compound; space group; case; functional; remark; result; measured
Ca2ZnCdAs2; P2/m, No. 10; -; MACE-MPA-0 (machine-learned potential); -; ΔH_f -0.71 eV atom⁻¹; -
Y8As3PS3; R-3m; neutral H interstitial, 30-atom cell; HISS; -; N(E) within ~0.4 eV of E_F 0.290 states/eV per atom; -
(100)-oriented Al2PAs surface; Pca21, No. 29; 6.8 Å thick film; HSE06; -; IP 6.16 eV; -
Ba3SrTa2O9; P-3m1; S substituting for O (6-fold site), 1 in 27; HSE06; -; "calculated largest spacing between adjacent energy levels near the Fermi level 4.578 eV; calculated occupied-unoccupied gap 4.578 eV"; -
RuGa2; Fddd, No. 70; -; r²SCAN+rVV10+SOC; -; "calculated largest spacing between adjacent energy levels near the Fermi level 0.271 eV; calculated occupied-unoccupied gap 0.271 eV"; band gap 0.42 eV
GaAl5P6; P31m, No. 157; Si-for-P substitution (site 2 of 3), 1 in every 18 substituted; LDA; doubtful: it includes the strain energy of another functional's geometry; substitutional energy 2.66 eV; -
(010)-oriented Ge5S2Se2Te surface; Cm, No. 8; 3.9 Å thick film; r2SCAN; doubtful: it includes the strain energy of another functional's geometry; surface formation energy 0.12 J m⁻²; -
(100)-oriented LaNiCuSi2 surface; I-4m2, No. 119; 8.2 Å thick film; AM05; -; vacuum work function 3.55 eV; -
SnGeSe2; P21/c, No. 14; -; HISS; -; average electron effective mass 0.28 mₑ; -
In4ClI3; Cmmm; Zn substituting for In (next to 1 Cl and 5 I), 1 in 16; HSE06; doubtful: a label or description may not fit the structure that was computed; average distance from the dopant site to its 6 nearest neighbors 3.366 angstrom; -
TiSe2S; P21/m, No. 11; -; LDA; -; N(E) within ~0.4 eV of E_F 0.154 states/eV per atom; -
LaCuZnGa2; I-4m2, No. 119; -; PBEsol; -; "elastic modulus C33 131.6 GPa; elastic modulus C44 48.31 GPa; Hill-averaged Poisson ratio 0.280; longitudinal wave speed c_L in a polycrystal 4.547 km/s; speed of sound (shear waves, polycrystal) 2.514 km/s; Debye temperature from elastic constants 315.9 K"; -